Calculated properties

GeHf₃Mg₂O₁₀ in Cm by PBEsol -> transverse speed of sound in a polycrystal 3.114 km/s, elastic Debye temperature 445.7 K
TaNb5S6 in P-31m by PET-OMat-S (machine-learned potential) -> transverse speed of sound in a polycrystal 3.688 km/s, elastic Debye temperature 487.9 K